{"compound": "wurtzite AlN", "space_group": "P63mc", "system": "Sc on Al's site next to Ti on Al's site, charge 0, spin 1/2, about Cs symmetry, nucleus: N with 2 Al at 1.85 Å, 1 Sc at 2.03 Å and 1 Ti at 2.03 Å, 2.03 Å from the atom with the most spin", "method": "DD-PBE0 on HSE06 geometries", "isotropic ¹⁴N hyperfine coupling a [MHz]": -3.13, "axial ¹⁴N hyperfine coupling b (A∥ = a + 2b) [MHz]": 1.50, "quadrupole coupling eQVzz/h of ¹⁴N [MHz]": -1.08, "net spin on the atom (in its Voronoi cell) [electrons]": 0.032}